Simulation summary

r2SCAN+rVV10 gives the W_Sb defect in stibnite Sb2S3 (4c Wyckoff site, 5 S neighbors, mean distance 2.70 Å) a d_min(W–S), q = +3 of 2.27 Å, an off-center displacement of W (charge state +3) of 0.38 Å, a d_min(W–S), q = +2 of 2.37 Å, an off-center displacement of W (charge state +2) of 0.31 Å, a d_min(W–S), q = +1 of 2.40 Å and an off-center displacement of W (charge state +1) of 0.28 Å.